Calculated properties

- clean InP(110), reaction AsH3(g) → AsH2* + H* (dissociative adsorption; AsH2 goes to the In atom and H to the P atom) at two bonded surface atoms (bare In and bare P), 1.47 nm² cell: r²SCAN+rVV10 (remark: charges from the smooth valence density) QTAIM charge on the reacting P atom at the transition state -0.78 e, QTAIM charge on the reacting In atom at the transition state 0.87 e, QTAIM charge on the reacting As atom at the transition state 0.29 e, QTAIM charge on the reacting H atom at the transition state 0.03 e
- unsupported 8-cation-layer HfO2 (112) slab cleaved from the tetragonal P42/nmc phase, indexed on a 3.6 × 3.6 × 5.2 Å cell, with 3 HCl taken up on each face per 36 Å² cell: r²SCAN+rVV10 (remark: not checked against measurements; it may have no barrier to the lower form; only metastable) average metal–OH bond length of surface μ_3-OH 2.26 Å, mean Bader charge q_B of surface OH species shared by 3 metal centres -0.69 e, mean d(M–H2O) for surface H2O bonded to 1 cation 2.15 Å, average Bader charge per surface H2O with 1 cation neighbor 0.01 e
- tungsten at the Σ13 (510)[001] symmetric tilt boundary of body-centered cubic Mo, substituting on the most compressed Mo site, one solute atom per 0.76 nm²: r²SCAN (remark: this method missed its lab check) ΔE_seg (bulk Mo substitutional reference, negative = exothermic segregation) 0.05 eV
- oxygen vacancy near the interface of (0001)-oriented GaN with Al2O3, 4.8 Å into the amorphous Al2O3 from interface 1, the Ga face, (0001), of GaN against Al2O3, at a site bonded to 3 Al, Fermi level at the VBM of GaN, against O2 molecules: HISS (remark: one site in one model; not checked against measurements) defect formation energy E_f for q = 0 6.68 eV
- a Si dangling bond (backed by two Si and one Ge) near the interface of HfO2/SiO2 on Si0.75Ge0.25(001) strained to Si, 0.4 Å into the Si0.75Ge0.25 from interface 1, the upper (001) face of Si0.75Ge0.25 against SiO2, total charge +1, reaction: Si-H → bare Si + H in a nearby bond: HISS (remark: one path at one site in one model; the same calculation in HSE06 missed its lab check) energy of the transition state relative to the neutral passivated site alone and a hole at the valence edge of Si0.75Ge0.25 2.60 eV
- 4H-SiC [P63mc], vacancy of Si, 4H polytype, charge -2, spin 1, on the quasi-cubic site of Si, about Cs symmetry, nucleus: Si with 4 C at 1.83 to 1.90 Å, 1.83 Å from the atom with the most spin: HSE (remark: not fully relaxed; the isotropic part lacks core polarization) ²⁹Si principal hyperfine coupling constant (smallest in magnitude) 14.5 MHz, intermediate-magnitude principal value of the ²⁹Si hyperfine tensor 14.9 MHz, silicon-29 hyperfine interaction along the principal axis of strongest coupling 15.6 MHz
- Si dangling-bond defect of the Si_2O≡Si type near the interface of HfO2 on Si(001), 0.6 Å into the Si from interface 2, the lower (001) face of Si against HfO2, total charge +1, reaction: Si-H → bare Si + H in a nearby bond: r²SCAN + transition-state theory with a kT/h prefactor (remark: one path at one site in one model; the same calculation in HSE06 missed its lab check) log10 of the ZPE-corrected reverse rate constant in s⁻¹ at 125 °C 7.1, log10 of the ZPE-corrected reverse rate constant in s⁻¹ at 400 °C 9.7
- a-SiO2 (4.1 OH/nm²), reaction O-H* + Ta(NMe2)5 → O-Ta(NMe2)4* + HNMe2 (Ta(NMe2)5 = pentakis(dimethylamido)tantalum) at a full inhibitor layer of (dimethylamino)trimethylsilane (bound by SiMe3(NMe2) + H* → SiC3H9* + C2H7N; 2.8 per nm²), 1.45 nm² cell, gas at 10 Pa: transition-state theory on r²SCAN+rVV10 (remark: not checked against measurements; a higher saddle may lie on the way; one patch of a glass that a learned potential made; the slab has a lower form; with estimated vibrations) activation energy for reaction out of the adsorbed state from the Arrhenius equation at 250 °C 3.01 eV, log₁₀ of the Arrhenius prefactor for the surface reaction starting from the adsorbed state, in s⁻¹, at 250 °C 12.7, log10 of the surface reaction rate constant relative to the adsorbed state, k in s⁻¹, T = 250 °C -16.3, log10 of the reaction probability per impingement at T = 250 °C -33.4
- clean (111) surface of copper, reaction Ru(EtCp)2 → Ru(EtCp)* + EtCp* (Ru(EtCp)2 = bis(ethylcyclopentadienyl)ruthenium) at a full inhibitor layer of hexanethiol (bound by HexSH → C6H13S* + ½ H2; 6.1 per nm²), less one molecule per cell,, 1.48 nm² cell, gas at 10 Pa: transition-state theory on optB88-vdW//r²SCAN+rVV10 (remark: not checked against measurements; from a constrained structure, not a true saddle; the final products' energy is unknown; the inhibitors move aside, over an unknown barrier; with estimated vibrations) log10(net TOF / s⁻¹) at 150 °C, without competing reactions -65.7, log10(net TOF / s⁻¹) at 250 °C, without competing reactions -53.3, log10(net TOF / s⁻¹) at 350 °C, without competing reactions -44.8
- isolated system of one neutral tin atom and one neutral lanthanum atom, lowest electronic state found, spin-unrestricted: scalar-relativistic r²SCAN (remark: spin-contaminated, so the true ground state's may differ) N↑ − N↓ at 0.6 Å separation 1, N↑ − N↓ at 0.7 Å separation 1
- reaction HCl* + O* → OH* + Cl* on Ni/Si-terminated NiSi(010) (axes b < a < c): r²SCAN+rVV10//rev-vdW-DF2 (remark: the same calculation in rev-vdW-DF2 missed its lab check) E_act vs. separately adsorbed reactants 0.00 eV
- Lu5In3 intermetallic [#193], r2SCAN structure: LAK (remark: a lower, magnetic state may exist) Fermi velocity averaged over the Fermi surface 2.31 ×10⁵ m/s
- gas-phase bond fission of MnCl(CO) yielding Mn(CO) + Cl: ωB97M-V//ωB97X-D3(BJ) (remark: not checked against measurements; a ligand is only loosely held, with no true bond) D_0 3.92 eV
- gas-phase reaction Mo(NtBu)2(NMe2)2 + SiH4 → Mo(NtBu)2H(NMe2) + SiH3(NMe2): transition-state theory on ωB97M(2)//ωB97M-V (remark: not checked against measurements; a lower saddle may have been missed) log10 of the rate per molecule in s⁻¹ at a co-reactant partial pressure of 100 Pa and 200 °C -3.6, log10 of the rate per molecule in s⁻¹ at a co-reactant partial pressure of 100 Pa and 300 °C -2.8, log10 of the rate per molecule in s⁻¹ at a co-reactant partial pressure of 100 Pa and 400 °C -2.2
- amorphous In-Ga oxide (In:Ga = 1:5), O atom (bonded to 3 Ga at 1.82 to 2.04 Å), defect-free, quenched sample 1: r²SCAN with semicore states (remark: such values missed their lab check; a learned potential made the glass) C_Q(¹⁷O) 5.77 MHz
- zirconium cobalt boride (ZrCo3B2) [#166], r2SCAN structure: r²SCAN + spin-orbit coupling + Boltzmann transport with a constant mean free path (remark: not checked against measurements) orbital MR (B ⊥ I, Bλ = 100 T nm, three-axis average) 1.3 %, orbital MR (B ⊥ I, Bλ = 1000 T nm, three-axis average) 31 %, orbital Δρ_∥/ρ_0 averaged over three axes at Bℓ = 100 T·nm 0.57 %, orbital Δρ_∥/ρ_0 averaged over three axes at Bℓ = 1000 T·nm 11 %
- *MoO2(NH2)Cl → *MoO2Cl + *NH2 on β-Mo2N(001) (Mo/N-terminated): rev-vdW-DF2 (remark: this method puts whole depositions too far uphill) reaction energy relative to isolated adsorbed species, without coadsorbate interactions 0.79 eV
- fcc Cu(111) / 1 atomic plane of bcc Ta(110) / fcc Cu(111) junction, listed from the bottom up, matched at 14:10:14 surface cells, strained by up to 2.1%, each crystal's close-packed rows turned from the last one's by 9° then 9°, the two leads aligned: RPBE (remark: the same calculation in r2SCAN missed its lab check; an idealized interface; a layer is distorted or partly rebuilt; a lower structure may exist) adhesion energy of the Ta/upper Cu interface 3.23 J/m2
- bond-breaking step that turns adsorbed AlBr2I into adsorbed AlBrI plus bromine adatom on Al/Sc-terminated Al3Sc(111): rev-vdW-DF2 (remark: this method puts whole depositions too far uphill) reaction energy relative to isolated adsorbed species, without coadsorbate interactions -0.08 eV
- cyclo[C(CHCH2)CCCHCH]* → cyclo[C(CHCH)CCCHCH]* + H* on Ru(10-15): harmonic transition-state theory on RPBE//rev-vdW-DF2 lg(k_fwd/s⁻¹) at 200 °C 3.5, lg(k_fwd/s⁻¹) at 300 °C 5.1, lg(k_fwd/s⁻¹) at 400 °C 6.2, log10 of the reverse rate constant in s⁻¹ at 300 °C, per site at unit coverages 5.8
- magnesia (MgO) [#225], phosphorus substitutional on oxygen, net spin 1 μB at charge +4 and 0 μB at charge +3: DD-r²SCAN (remark: it has rearranged away from the named sites; one charge is never the lowest (negative U); an unsure charge correction; such values missed their lab check) emission FWHM at 0 K for electron capture in charge state +4 0.74 eV, photoluminescence linewidth at 0 K for recombination of a valence-band hole with the defect in charge state +3 0.69 eV
- amorphous In-Ga-Zn oxide (In:Ga:Zn = 1:3:2), Ga atom (neighbours O at 1.87, 1.88 and 1.92 Å; H at 1.59 Å; nearest metal Zn at 2.85 Å; 1.59 Å from the defect) at an O vacancy holding two H (charge +2; as one H on metal and a hydroxyl; the missing O was bonded to 1 Ga and 3 Zn; nearest metals Ga at 1.7 Å, Zn at 2.1 Å, Zn at 2.2 Å, Zn at 2.7 Å and Ga at 3.0 Å): r²SCAN (remark: such values missed their lab check; a learned potential made the glass; includes a lasting rearrangement of the glass) ⁷¹Ga QCC (C_Q) -10.5 MHz, EFG asymmetry parameter η 0.60
- isolated slab with 8 metal-atom layers built from bulk ferroelectric Pca21 ZrO2 in the (011) orientation, polar axis c, at +3% biaxial strain, with 1 × (OH⁻ added on the positive face and H⁺ added on the negative face) per 40 Å² cell: r²SCAN+rVV10 (remark: not checked against measurements) eff. coordination no., cation layer 7 from the positive-polarization side 6.5, eff. coordination no., cation layer 8 from the positive-polarization side 5.1
- the reaction CO2* → CO* + O* on Al-terminated θ-CuAl2(001): r²SCAN+rVV10//rev-vdW-DF2 (remark: the same calculation in rev-vdW-DF2 missed its lab check; the surface itself rearranges; the saddle is mainly another motion than the bond's breaking) E_a from the adsorbed reactant 0.58 eV, apparent activation energy relative to the gas-phase reactant -1.13 eV
- indium(III) arsenide (InAs) [#216], 1/2[1-10](110) slip: LDA on r²SCAN geometries (remark: not checked against measurements) γ_us (normal and lateral relaxation) 1005 mJ/m²
- titanium trialuminide (TiAl3) [#139], nitrogen interstitial defect, most stable site, N next to 4 Al and 2 Ti: r²SCAN lowest of the three local vibrational mode energies of N (host atoms fixed) 30 meV, second-lowest of the three local vibrational mode energies of N (host atoms fixed) 70 meV, vibrational quantum hν of N in a rigid host (stiffest of three modes) 76 meV
- AlN [P63mc], Si on Al's site at the threading mixed (a+c) dislocation, Burgers vector 1/3⟨11-23⟩, line along [0001], glide plane (1-100), lowest core structure found, one defect per 10.0 Å of line: dielectric-dependent r²SCAN hybrid on r²SCAN geometries (remark: the same calculation in r2SCAN missed its lab check in Si; may not be converged with the cell's size) defect–dislocation interaction energy at defect charge q = +1, with attraction counted as positive 0.72 eV
- gaseous GaC9H19N2 in the saturated vapor over solid Ga2(C7H13N2)2(Me)4 (C7H13N2 has SMILES CC(C)[N-]C1=NCCC1), molecular crystal, space group P21/c, 2 formula units per primitive cell, hypothetical packing copied from the Al analogue: rev-vdW-DF2 (remark: this method missed its lab check on differences between like compounds; melting and decomposition are ignored; this method overstates metal-organics' vapor pressures, on average over tenfold; this functional's sublimation energies depend on the pseudopotentials) mol. frac. at temp. where VP is 1 Torr 1
- isolated system of one neutral helium atom and one neutral fluorine atom, lowest electronic state found, relative to the separate atoms: scalar-relativistic CCSD(T) (remark: not checked against measurements) E_int at R = 0.05 Å 3830.8 eV, E_int at R = 0.07 Å 2469.7 eV, E_int at R = 0.1 Å 1502.4 eV, E_int at R = 0.125 Å 1074.2 eV, E_int at R = 0.15 Å 799.4 eV, E_int at R = 0.2 Å 473.7 eV
- an isolated pair of neutral In and Hg atoms, lowest electronic state found, spin-unrestricted: scalar-relativistic r²SCAN (remark: spin-contaminated, so the true ground state's may differ) N↑ − N↓ at 0.6 Å separation 1
- gallium(III) phosphide (GaP) [#216], S substituting for P at the (110) antiphase boundary, after sliding sideways from the ideal structure, charge +1, relative to its site in the bulk: HSE06 on r²SCAN geometries (VASP) (remark: not checked against measurements) site energy ΔE with a coordination shell of 1 P and 3 Ga, 1.0 Å from the central plane of the planar defect 0.554 eV, relative energy of the site adjacent to 4 gallium atoms at a distance of 2.9 Å from the middle of the fault -0.059 eV
- amorphous 3:2:1 indium-gallium-zinc oxide, In atom (bonded to 5 O; 3.62 Å from the defect) at an O vacancy (charge +2; the missing O was bonded to 2 In and 1 Ga; nearest metals In at 2.2 Å, Ga at 2.3 Å, In at 2.6 Å, In at 3.0 Å and Ga at 3.4 Å): r²SCAN (remark: such values missed their lab check, which had only other elements; a learned potential made the glass) indium-115 quadrupolar coupling C_Q -272 MHz, EFG asymmetry parameter η 0.81